Within r²SCAN+D3(BJ), a (001)-oriented surface of AsRhS (P213) (5.8 Å thick) is found to have an electron affinity (EA) of 4.68 eV.